Simulation summary

corundum (alumina), Vac_Al–Si_Al pair, charge 0, spin 1, about C1 symmetry, nucleus: O with 4 Al at 1.85 to 2.08 Å, 2.3 Å from the atom with the most spin, mean of 2 alike by HSE => isotropic ¹⁷O hyperfine constant A_iso -16.0 MHz, axial component of the ¹⁷O hyperfine tensor, (A∥ − A_iso)/2 -11.5 MHz, ¹⁷O C_Q 3.38 MHz, η_Q 0.69, ∫(ρ↑ − ρ↓) dV over the atom's Voronoi cell 0.132 electrons, s-orbital spin population in the atom's PAW sphere 0.005 electrons
indium gallium zinc oxide (R3m), Sc_Zn center, ordered model, q = +1, n_def = 1×10²⁰ cm⁻³, T = 300 K, BTE-RTA without phonon-carrier scattering by PBEsol (partly with r2SCAN force constants) + T-matrix and Boltzmann transport (remark: the same calculation in r2SCAN missed its lab check on dopants that give free carriers; the defect's scattering is probably a little low; the real, disordered material conducts heat much less well) => frequency below which phonons carry 50% of the heat 1.6 THz, phonon mean free path Λ corresponding to a normalized cumulative thermal conductivity of 50% 200 nm
zinc-blende GeSi (F-43m), Li on Si's site by DD-RSH-CAM => shortest Li–Ge separation, defect charge +1 2.43 angstrom, lithium displacement from the lattice site in the +1 charge state 0.91 angstrom, shortest Li–Ge separation, defect charge 0 2.42 angstrom, lithium displacement from the lattice site in the 0 charge state 0.39 angstrom, shortest Li–Ge separation, defect charge -1 2.31 angstrom, lithium displacement from the lattice site in the -1 charge state 0.26 angstrom
Si–F cleavage through NH3-assisted water attack on Si(OH)3-F in aqueous solution, plus 3 explicit H2O, etchant conc. 1 M, proceeding associatively on a path other than the lowest found by ωB97M-V/C-PCM//B3LYP-D4 (remark: this method missed its lab check) => Δ‡G at 25 °C (greatest increase from the reactants or any preceding local minimum) 42.3 kJ mol⁻¹
diamond cubic silicon, H_i–Vac_Si pair, charge 0, Cs symmetry, local vibrational mode: the highest of 3, mainly a stretch of Si-H by RPBE at r2SCAN's lattice => harmonic frequency calculated in the 64-atom host supercell with one k-point 2057 cm^-1
aqueous [VO2(C2H4NO2)(OH)]⁻, trigonal bipyramidal, singlet, ligand bound by 1 amine N and 1 carboxyl O; ligand, in any protonation state: glycinate by B3LYP-D4/C-PCM with 12 explicit outer waters => average V–O bond distance for coordinated carboxy groups 2.040 angstrom, mean vanadium–amine nitrogen bond length 2.138 angstrom, V–oxo bond length (avg.) 1.633 angstrom, mean bond length ⟨V–OH⟩ 1.875 angstrom, H-bond count with outer waters (solute as donor) 3, number of H-bonds accepted by the solute from the outer waters 8
gas-phase electron–PBr3 collision process yielding the PBr2⁺ fragment ion, a neutral Br atom and 2 free electrons by ωB97M-V//ωB97X-D3(BJ) (remark: not checked against measurements) => thermodynamic threshold energy at 0 K 10.90 eV
formation of cyclo[C(CH2CH3)CH2CH2CH2CH2]* and H* from cyclo[CH(CH2CH3)CH2CH2CH2CH2]* on the Ru(10-15) facet by RPBE//rev-vdW-DF2 => saddle-point energy with respect to the gaseous reactant 0.91 eV
dried amorphous SiO2, with strained, exposed Si and 1.4 free OH per nm², reaction O-H* + Ru(tmm)(CO)3 → O-Ru(CO)3(tmm·H)* (Ru(tmm)(CO)3 = tricarbonyl(trimethylenemethane)ruthenium), 1.45 nm² cell by ωB97M-V//r2SCAN+rVV10 (remark: r2SCAN+rVV10 missed its lab check on barriers; a lower path may exist; one patch of a glass that a learned potential made; the saddle covers only part of the step; the saddle may be that of another motion; the slab has a lower form) => activation energy from the adsorbed state 1.13 eV, transition-state energy referenced to the reactants at infinite separation 0.39 eV
Nb5Ga4 (P63/mcm), r2SCAN structure by HSE => Sharvin conductance per unit area through the (0001) plane 0.288 ×10¹⁵ S/m², Sharvin conductance per unit area through the (10-10) plane 0.256 ×10¹⁵ S/m², Sharvin conductance per unit area through the (11-20) plane 0.256 ×10¹⁵ S/m², Sharvin conductance per unit area through the (10-11) plane 0.285 ×10¹⁵ S/m²
gas-phase reaction HfCpCl3 + HOSiH2OSiH2OH → Hf(OSiH2OSiH2OH)Cl3 + CpH, second reactant: a molecular model of a pair of neighbouring silanols; surface modeled: silica by transition-state theory with Eckart tunneling on ωB97M-V//ωB97X-D3(BJ) (remark: not checked against measurements; a proton relay through the neighboring OH wasn't searched, and can be far lower; another of the model's groups binds in the highest saddle, which may lie too low) => log₁₀[k_∞(100 °C)/(cm³ molec⁻¹ s⁻¹)] -19.3, log₁₀[k_∞(200 °C)/(cm³ molec⁻¹ s⁻¹)] -19.0, log₁₀[k_∞(300 °C)/(cm³ molec⁻¹ s⁻¹)] -18.7, log₁₀[k_∞(400 °C)/(cm³ molec⁻¹ s⁻¹)] -18.4
hydroxylated rutile SnO2(110), with 4.7 terminal OH and 4.7 bridging OH per nm², reaction O-H* + InCl3 → O-InCl2* + HCl (first ligand exchange), 1.29 nm² cell by transition-state theory on RPBE//r2SCAN+rVV10 (remark: r2SCAN+rVV10 missed its lab check on barriers; other bonds change too; sensitive to the slab's thickness; the products lie above the transition state) => log rate (base 10, s⁻¹ per free site) with the gas at 1 Torr as the initial state, at 300 °C -4.3, log rate (base 10, s⁻¹ per free site) with the gas at 1 Torr as the initial state, at 400 °C -3.6, log10 of the rate constant in s⁻¹ from the adsorbed state at 100 °C 0.6, log10 of the rate constant in s⁻¹ from the adsorbed state at 200 °C 3.2, log10 of the rate constant in s⁻¹ from the adsorbed state at 300 °C 4.8, log10 of the rate constant in s⁻¹ from the adsorbed state at 400 °C 5.9
gas-phase electron-impact dissociative ionization GeH3Cl + e⁻ → H⁺ + GeH2Cl + 2e⁻ by PBE0-D3(BJ)//ωB97X-D3(BJ) (remark: not checked against measurements) => thermodynamic threshold energy at 0 K 17.01 eV
wurtzite AlN containing 8.33 at.% lutetium relative to total cations, (0001) thin film under +3% biaxial strain, one quasirandom Al44Lu4N48 supercell, monodomain state by r²SCAN (remark: not checked against measurements) => elastic modulus C11 320 GPa, elastic modulus C12 102 GPa, elastic modulus C13 109 GPa, elastic modulus C33 256 GPa, elastic modulus C44 125 GPa
4H-silicon carbide, P_Si–F_C pair, 4H polytype, charge 0, on the Si site with 4 C at 1.89 to 1.90 Å and the C site with 4 Si at 1.89 Å, atom: F with 2 Si at 1.62 to 1.95 Å, part of the defect by PBEsol ΔSCF on r2SCAN geometries (remark: such values missed their lab check, which had only other elements) => F 1s binding energy minus that of fluorine substituting for carbon in charge state +1 -1.15 eV
reaction AlH2(acac)* → AlH(acac)* + H* on Al/Ni-terminated NiAl(110), acac: acetylacetonate by harmonic transition-state theory on RPBE//rev-vdW-DF2 => log10 of the rate constant of the forward reaction in s⁻¹ at 200 °C 12.5, log10 of the rate constant of the forward reaction in s⁻¹ at 300 °C 12.7, log10 of the rate constant of the forward reaction in s⁻¹ at 400 °C 12.8, log10 of the reverse rate constant in s⁻¹ at 300 °C, per site at unit coverages 11.6, common logarithm of the reaction probability per molecule striking the surface from the gas at 300 °C 0.0